Calculated properties

When the (101) Hf3Si2 surface (P4/mbm) (6.4 Å film) is calculated with hybrid DFT (HSE06) (remark: doubtful: it includes the strain energy of another functional's geometry), the surface energy σ is 2.54 J m⁻². We ran DFT-PBEsol on the (110) TaVW4 surface (P4/mmm) (4.4 Å film) and found that its surface energy σ is 3.35 J m⁻².